* MoAs2 (space group C2/m), (110) surface, 9.1 Å film: r2SCAN+SOC work function 4.77 eV